## MgVGe (P4/nmm, no. 129), at a pressure of 2 GPa
PBEsol+DMFT results
largest screened d-shell local moment in the paramagnetic phase: 0.305 Bohr magnetons
maximum short-time (τ = 0) d-shell moment: 1.916 Bohr magnetons
ratio of the quasiparticle effective mass to the band mass: 1.349

## Ti5Mo (Cmmm, no. 65)
PBEsol+DMFT results
largest screened d-shell local moment in the paramagnetic phase: 0.242 Bohr magnetons
maximum short-time (τ = 0) d-shell moment: 1.726 Bohr magnetons
ratio of the quasiparticle effective mass to the band mass: 1.208

## RhSbSe (P2_13, no. 198), at a pressure of 10 GPa
PBEsol+DMFT results
largest screened d-shell local moment in the paramagnetic phase: 0.000 Bohr magnetons
maximum short-time (τ = 0) d-shell moment: 1.143 Bohr magnetons

## Cu2OSe (I-42d, no. 122)
PBEsol+DMFT results
largest screened d-shell local moment in the paramagnetic phase: 0.013 Bohr magnetons
maximum short-time (τ = 0) d-shell moment: 0.401 Bohr magnetons
ratio of the quasiparticle effective mass to the band mass: 1.007

## Ru2Al3 (I4/mmm)
PBEsol+DMFT results
largest screened d-shell local moment in the paramagnetic phase: 0.000 Bohr magnetons
maximum short-time (τ = 0) d-shell moment: 1.364 Bohr magnetons
ratio of the quasiparticle effective mass to the band mass: 1.079

## Ca2CuO3 (Immm, no. 71), uniaxial strain ∥ [001]: +0.5%
PBEsol+DMFT results
largest screened d-shell local moment in the paramagnetic phase: 0.753 Bohr magnetons
maximum short-time (τ = 0) d-shell moment: 0.906 Bohr magnetons

## TaMoIr2 (Cmmm, no. 65)
PBEsol+DMFT results
largest screened d-shell local moment in the paramagnetic phase: 0.123 Bohr magnetons
maximum short-time (τ = 0) d-shell moment: 1.760 Bohr magnetons
ratio of the quasiparticle effective mass to the band mass: 1.049

## Ti3Te5Se (R3, no. 146)
PBEsol+DMFT results
largest screened d-shell local moment in the paramagnetic phase: 0.107 Bohr magnetons
maximum short-time (τ = 0) d-shell moment: 1.528 Bohr magnetons
ratio of the quasiparticle effective mass to the band mass: 1.158

## PtNi3 (R-3m, no. 166), +1.5% [1-100]/[0001] shear strain
PBEsol+DMFT results
largest screened d-shell local moment in the paramagnetic phase: 0.431 Bohr magnetons
maximum short-time (τ = 0) d-shell moment: 1.058 Bohr magnetons
ratio of the quasiparticle effective mass to the band mass: 2.528

## CoRu3Pd4Si4 (I-42m, no. 121)
PBEsol+DMFT results
largest screened d-shell local moment in the paramagnetic phase: 0.617 Bohr magnetons
maximum short-time (τ = 0) d-shell moment: 1.527 Bohr magnetons
ratio of the quasiparticle effective mass to the band mass: 1.407

## fct FePt
PBEsol+DMFT results
largest screened d-shell local moment in the paramagnetic phase: 2.676 Bohr magnetons
maximum short-time (τ = 0) d-shell moment: 2.876 Bohr magnetons

## MnPb2 (I4/mcm, no. 140), +4.5% [110]/[001] shear strain
PBEsol+DMFT results
largest screened d-shell local moment in the paramagnetic phase: 3.614 Bohr magnetons
maximum short-time (τ = 0) d-shell moment: 3.733 Bohr magnetons

## CaCuO2 (P4/mmm, no. 123), uniaxial strain ∥ [100]: -1%
PBEsol+DMFT results
largest screened d-shell local moment in the paramagnetic phase: 0.239 Bohr magnetons
maximum short-time (τ = 0) d-shell moment: 0.793 Bohr magnetons
ratio of the quasiparticle effective mass to the band mass: 2.100

## Na2NiZnO4 (P2/m, no. 10), uniaxial strain ∥ [100]: -2.4%
PBEsol+DMFT results
largest screened d-shell local moment in the paramagnetic phase: 0.363 Bohr magnetons
maximum short-time (τ = 0) d-shell moment: 1.228 Bohr magnetons
ratio of the quasiparticle effective mass to the band mass: 1.363

## Hf2FeCoAl8 (I4/mmm, no. 139)
PBEsol+DMFT results
largest screened d-shell local moment in the paramagnetic phase: 0.592 Bohr magnetons
maximum short-time (τ = 0) d-shell moment: 1.705 Bohr magnetons
ratio of the quasiparticle effective mass to the band mass: 1.572

## RuGe (Pm-3m)
PBEsol+DMFT results
largest screened d-shell local moment in the paramagnetic phase: 0.035 Bohr magnetons
maximum short-time (τ = 0) d-shell moment: 1.444 Bohr magnetons
ratio of the quasiparticle effective mass to the band mass: 1.084

## CoCuSn4 (P4/mmm, no. 123)
PBEsol+DMFT results
largest screened d-shell local moment in the paramagnetic phase: 0.172 Bohr magnetons
maximum short-time (τ = 0) d-shell moment: 1.355 Bohr magnetons
ratio of the quasiparticle effective mass to the band mass: 1.213

## Ba2CoGa (R3m, no. 160), uniaxial strain ∥ [11-20]: +0.5%
PBEsol+DMFT results
largest screened d-shell local moment in the paramagnetic phase: 0.368 Bohr magnetons
maximum short-time (τ = 0) d-shell moment: 1.449 Bohr magnetons
ratio of the quasiparticle effective mass to the band mass: 1.272

## ZrTi3S8 (R-3m, no. 166)
PBEsol+DMFT results
largest screened d-shell local moment in the paramagnetic phase: 0.035 Bohr magnetons
maximum short-time (τ = 0) d-shell moment: 1.432 Bohr magnetons

## Nb6PtAl (Pm-3, no. 200)
PBEsol+DMFT results
largest screened d-shell local moment in the paramagnetic phase: 0.174 Bohr magnetons
maximum short-time (τ = 0) d-shell moment: 1.744 Bohr magnetons
ratio of the quasiparticle effective mass to the band mass: 1.141

## CV2 (P-3m1, no. 164), +3.6% [0001]/[1-100] shear strain
PBEsol+DMFT results
largest screened d-shell local moment in the paramagnetic phase: 0.080 Bohr magnetons
maximum short-time (τ = 0) d-shell moment: 1.770 Bohr magnetons
ratio of the quasiparticle effective mass to the band mass: 1.200

## LiCu2Ni (P4/mmm, no. 123)
PBEsol+DMFT results
largest screened d-shell local moment in the paramagnetic phase: 0.119 Bohr magnetons
maximum short-time (τ = 0) d-shell moment: 0.934 Bohr magnetons
ratio of the quasiparticle effective mass to the band mass: 1.314

## HfTi2Au9 (P-3m1, no. 164)
PBEsol+DMFT results
largest screened d-shell local moment in the paramagnetic phase: 1.343 Bohr magnetons
maximum short-time (τ = 0) d-shell moment: 1.972 Bohr magnetons
ratio of the quasiparticle effective mass to the band mass: 1.905

## orthorhombic V2O5 (Pmmn, no. 59), (001) plane strained biaxially by -1%
PBEsol+DMFT results
largest screened d-shell local moment in the paramagnetic phase: 0.028 Bohr magnetons
maximum short-time (τ = 0) d-shell moment: 1.462 Bohr magnetons

## Ni2Cu2Al (I4/mmm)
PBEsol+DMFT results
largest screened d-shell local moment in the paramagnetic phase: 0.052 Bohr magnetons
maximum short-time (τ = 0) d-shell moment: 0.945 Bohr magnetons
ratio of the quasiparticle effective mass to the band mass: 1.225

## HfCoNiIn (I-4m2, no. 119)
PBEsol+DMFT results
largest screened d-shell local moment in the paramagnetic phase: 0.634 Bohr magnetons
maximum short-time (τ = 0) d-shell moment: 1.503 Bohr magnetons
ratio of the quasiparticle effective mass to the band mass: 1.873

## HfTiIr2Zn2Ga2 (P-4m2, no. 115)
PBEsol+DMFT results
largest screened d-shell local moment in the paramagnetic phase: 0.033 Bohr magnetons
maximum short-time (τ = 0) d-shell moment: 1.602 Bohr magnetons
ratio of the quasiparticle effective mass to the band mass: 1.032

## Rh10ZnCd (I4/mmm, no. 139)
PBEsol+DMFT results
largest screened d-shell local moment in the paramagnetic phase: 0.156 Bohr magnetons
maximum short-time (τ = 0) d-shell moment: 1.330 Bohr magnetons
ratio of the quasiparticle effective mass to the band mass: 1.243

## LaRh2Li4 (I4/mmm, no. 139)
PBEsol+DMFT results
largest screened d-shell local moment in the paramagnetic phase: 0.137 Bohr magnetons
maximum short-time (τ = 0) d-shell moment: 1.127 Bohr magnetons
ratio of the quasiparticle effective mass to the band mass: 1.133

## Ba2TiSnS6 (R-3)
PBEsol+DMFT results
largest screened d-shell local moment in the paramagnetic phase: 0.000 Bohr magnetons
maximum short-time (τ = 0) d-shell moment: 1.446 Bohr magnetons

## MgSc2Ti (P4/mmm)
PBEsol+DMFT results
largest screened d-shell local moment in the paramagnetic phase: 0.285 Bohr magnetons
maximum short-time (τ = 0) d-shell moment: 1.712 Bohr magnetons
ratio of the quasiparticle effective mass to the band mass: 1.128

## ZrNbCO (P4/mmm, no. 123)
PBEsol+DMFT results
largest screened d-shell local moment in the paramagnetic phase: 0.120 Bohr magnetons
maximum short-time (τ = 0) d-shell moment: 1.636 Bohr magnetons
ratio of the quasiparticle effective mass to the band mass: 1.054